formula  symmetry  case  theory  remark  ΔE_f [eV/atom]
NiGeO3  R-3  R-3 order with 62% unlike pairs  DFT (r2SCAN)  not the ground state  -1.41